First-principles data

When V_Ga–Ca_Ga in beta-Ga₂O₃ (on the 4-fold O-coordinated Ga site (mean Ga–O 1.84 Å) and the 6-fold O-coordinated Ga site (mean Ga–O 2.00 Å), magnetic moment 2 μB in the +2 charge state and 1 μB in the +1 state, metastable configuration for charges +2 and +1) is calculated with HSE06 hybrid DFT (remark: one charge is never the lowest (negative U); the same atoms are lower as another defect; may be a broken-symmetry spin state), the ΔQ (+2/+1) is 2.55 amu^½ Å and the maximum ionic displacement between the +2 and +1 charge states is 0.30 angstrom.
When V_O–N_O in monoclinic HfO₂ (O sites: CN = 4 to Hf, d_avg = 2.20 Å, and CN = 3 to Hf, d_avg = 2.08 Å, M = 0 μB (q = +1), 1 μB (q = 0)) is calculated with HISS, the ΔQ (+1/0) is 3.47 amu^½ Å and the maximum ionic displacement between the +1 and 0 charge states is 0.17 angstrom.
When a Bᵢ center in cubic diamond (C) (net magnetization 1 μB (q = 0), 0 μB (q = -1)) is calculated with DD-r2SCAN (remark: the same atoms are lower as another defect; may be a broken-symmetry spin state; it has rearranged away from the named sites), the ΔQ (0/-1) is 1.08 amu^½ Å and the maximum ionic displacement between the 0 and -1 charge states is 0.17 angstrom.
We ran HSE06 hybrid DFT on O vacancy in the vicinity of the a-SiO₂/a-ZrO₂ interface (z = 3.0 Å into a-ZrO₂ (z = 0 at interface 2), bonding neighbors: 4 Zr) (remark: one site in one model; the glass itself may hold the carrier; a lower structure may be missing; this method missed its lab check; includes rebonding) and found that its ΔQ (+2/0) is 12.9 amu^½ Å.
We ran r2SCAN meta-GGA on a Cu_Si center in zinc-blende Si₀.₅Ge₀.₅ (ordered compound, not a random alloy, M_tot(q = -2) = 1 μB, M_tot(q = -3) = 0 μB) (remark: one charge would lose its carrier to a band) and found that its ΔQ (-2/-3) is 1.77 amu^½ Å and its maximum ionic displacement between the -2 and -3 charge states is 0.07 angstrom.
We ran r2SCAN meta-GGA on a Nᵢ center in alpha-Al₂O₃ (total magnetic moment 1 μB for q = 0 and 0 μB for q = -1, metastable configuration at q = -1) and found that its ΔQ (0/-1) is 1.63 amu^½ Å and its maximum ionic displacement between the 0 and -1 charge states is 0.24 angstrom.
We ran HSE06 hybrid DFT on a V_Y center in cubic Y₂O₃ (Y sublattice position coordinated by 6 O atoms, mean separation 2.28 Å, total spin magnetization 0 μB (charge state -1), 1 μB (charge state -2), metastable state of the -1 defect) (remark: one charge is never the lowest (negative U); a lower electronic state was found; one charge would lose its carrier to a band) and found that its ΔQ (-1/-2) is 2.52 amu^½ Å and its maximum ionic displacement between the -1 and -2 charge states is 0.15 angstrom.
When a Taᵢ center in cubic GaAs (net magnetization 3 μB (q = +2), 2 μB (q = +1)) is calculated with HSE06 hybrid DFT, the ΔQ (+2/+1) is 2.65 amu^½ Å and the maximum ionic displacement between the +2 and +1 charge states is 0.10 angstrom.
When Rh on Hf's site in HfZrO4 (Pc) (net spin 1 μB at charge -2 and 0 μB at charge -3, in a metastable form at charge -2) is calculated with HISS, the ΔQ (-2/-3) is 3.00 amu^½ Å and the maximum ionic displacement between the -2 and -3 charge states is 0.41 angstrom.
When Fᵢ–V_Ga in hexagonal GaN (net magnetization 0 μB (q = -2), 1 μB (q = -3)) is calculated with r2SCAN meta-GGA (remark: one charge is never the lowest (negative U)), the ΔQ (-2/-3) is 6.37 amu^½ Å and the maximum ionic displacement between the -2 and -3 charge states is 1.23 angstrom.
When C on O's site next to interstitial K in α-quartz SiO2 (P3221) (net spin 2 μB at charge +1 and 1 μB at charge 0, in a metastable form at charge 0) is calculated with r2SCAN meta-GGA, the ΔQ (+1/0) is 2.64 amu^½ Å and the maximum ionic displacement between the +1 and 0 charge states is 0.18 angstrom.
When O_i near Al₂O₃/Ga-terminated GaAs(001) (1.0 Å into the amorphous Al2O3 from interface 2, the lower cation-terminated (001) face of GaAs against Al2O3, bonded to 1 Al + 2 Ga at charge +2, bonded to 1 Al + 2 Ga at charge -2) is calculated with HSE06 hybrid DFT (remark: one site in one model; includes a wider rearrangement of the stack; the defect moves or rebonds away from this site; not converged with the cell's size; this method missed its lab check; includes rebonding), the ΔQ (0/-2) is 27.0 amu^½ Å.
We ran HISS on a Tc_Ge center in diamond-cubic Ge (net magnetization 1 μB (q = 0), 0 μB (q = -1)) and found that its ΔQ (0/-1) is 0.99 amu^½ Å and its maximum ionic displacement between the 0 and -1 charge states is 0.04 angstrom.
We ran HISS on a vanadium atom occupying a La lattice site in hexagonal La₂O₃ (net magnetization 1 μB (q = +3), 0 μB (q = +2)) and found that its ΔQ (+3/+2) is 3.63 amu^½ Å and its maximum ionic displacement between the +3 and +2 charge states is 0.25 angstrom.
When an Au_Ti center in tetragonal SrTiO₃ (net magnetization 0 μB (q = -1), 1 μB (q = -2)) is calculated with HISS (remark: one charge is never the lowest (negative U); depends on the cell's size; may include a distortion of the host itself), the ΔQ (-1/-2) is 3.06 amu^½ Å and the maximum ionic displacement between the -1 and -2 charge states is 0.33 angstrom.
We ran DD-r2SCAN on V_N–Be_Al in wurtzite AlN (P6₃mc, #186) (net magnetization 0 μB (q = 0), 1 μB (q = -1)) and found that its ΔQ (0/-1) is 1.54 amu^½ Å and its maximum ionic displacement between the 0 and -1 charge states is 0.15 angstrom.